r2SCAN + spin-orbit coupling gives PbCdZnO4 (space group Imma, orthorhombic) a VB spin splitting of 0.00 meV, a VB spin-splitting coefficient α of 0.00 eV Å, a CB spin splitting of 0.00 meV and a conduction-band spin-splitting constant α of 0.00 eV Å.
r2SCAN + spin-orbit coupling gives RbTl2Np3O12 (space group R-3m, rhombohedral) a VB spin splitting of 0.00 meV, a VB spin-splitting coefficient α of 0.00 eV Å, a CB spin splitting of 0.00 meV and a conduction-band spin-splitting constant α of 0.00 eV Å.
r2SCAN + spin-orbit coupling gives calomel (mercury(I) chloride) a VB spin splitting of 0.00 meV, a VB spin-splitting coefficient α of 0.00 eV Å, a CB spin splitting of 0.00 meV and a conduction-band spin-splitting constant α of 0.00 eV Å.
r2SCAN + spin-orbit coupling predicts that C14H12BBrN2O2 (space group C2/m) has a VB spin splitting of 0.00 meV, a VB spin-splitting coefficient α of 0.00 eV Å, a CB spin splitting of 0.00 meV and a conduction-band spin-splitting constant α of 0.00 eV Å.
r2SCAN + spin-orbit coupling predicts that AgScP2S6 (space group P-31c) has a VB spin splitting of 0.00 meV, a VB spin-splitting coefficient α of 0.00 eV Å, a CB spin splitting of 0.00 meV and a conduction-band spin-splitting constant α of 0.00 eV Å.
r2SCAN + spin-orbit coupling gives Hg5CrO6 (space group C2/c, monoclinic) a VB spin splitting of 0.00 meV, a VB spin-splitting coefficient α of 0.00 eV Å, a CB spin splitting of 0.00 meV and a conduction-band spin-splitting constant α of 0.00 eV Å.
r2SCAN + spin-orbit coupling gives Rb2NaCaCl5 (space group Cmcm) a VB spin splitting of 0.00 meV, a VB spin-splitting coefficient α of 0.00 eV Å, a CB spin splitting of 0.00 meV and a conduction-band spin-splitting constant α of 0.00 eV Å.
r2SCAN + spin-orbit coupling predicts that IrPS (space group Pca21) has a VB spin splitting of 120 meV, a CB spin splitting of 8 meV and a conduction-band spin-splitting constant α of 0.18 eV Å.
r2SCAN + spin-orbit coupling gives Pb2GeI6 (space group R-3m) a VB spin splitting of 0.00 meV, a VB spin-splitting coefficient α of 0.00 eV Å, a CB spin splitting of 0.00 meV and a conduction-band spin-splitting constant α of 0.00 eV Å.
r2SCAN + spin-orbit coupling gives Li4Ti3S8 (space group R-3m, rhombohedral) a VB spin splitting of 0.00 meV, a VB spin-splitting coefficient α of 0.00 eV Å, a CB spin splitting of 0.00 meV and a conduction-band spin-splitting constant α of 0.00 eV Å.
r2SCAN + spin-orbit coupling predicts that sodium tellurate dihydrate (Na2H4TeO6) (space group C2/c, monoclinic) has a VB spin splitting of 0.00 meV, a VB spin-splitting coefficient α of 0.00 eV Å, a CB spin splitting of 0.00 meV and a conduction-band spin-splitting constant α of 0.00 eV Å.
r2SCAN + spin-orbit coupling gives strontium nitride bromide (Sr2NBr) (space group P63/mmc, hexagonal) a VB spin splitting of 0.00 meV, a VB spin-splitting coefficient α of 0.00 eV Å, a CB spin splitting of 0.00 meV and a conduction-band spin-splitting constant α of 0.00 eV Å.